DFT results

1. wolframite indium orthotantalate, (010) face, 2 O termination above In: r²SCAN Δz of surface O (positive away from the slab center) 0.01 Å